Simulation summary

Q: What does vdW-DF2 give for RuO4 adsorbed on bare NiSi(010), in the setting Pnma, whose b is the shortest axis (coverage 0.89 per nm², intact) (remark: may include a relaxation of the slab itself; partly dissociated, with a bond stretched by over 18%; the thin slab distorts; the surface is metastable, as it has a lower form; at best metastable, as a reacted form is lower in r2SCAN+rVV10)?
A: The closest bonding distance of adsorbate O to surface Si is 1.62 Å.

Q: What does rev-vdW-DF2 give for COOH on a tetragonal MoSi2(110) surface terminated by both Mo and Si atoms?
A: The shortest interfacial O–Si bond, adsorbate O to surface Si is 1.83 Å, the shortest interfacial C–Mo bond, adsorbate C to surface Mo is 2.15 Å, the longest oxygen-carbon bond length in the adsorbate is 1.34 Å and the O–H bond length in the adsorbate is 0.98 Å.

Q: What does rev-vdW-DF2 give for O3 on unpassivated CoSi2(111), Si-Co-Si trilayer-terminated (coverage 0.91 per nm², intact) (remark: at best metastable, as a reacted form is lower in r2SCAN+rVV10)?
A: The closest bonding distance of adsorbate O to surface Si is 1.77 Å.